Calculated properties

[HSE06 hybrid DFT] CaSiB₂O₆ (P1): volume = 10.0 Å³ per atom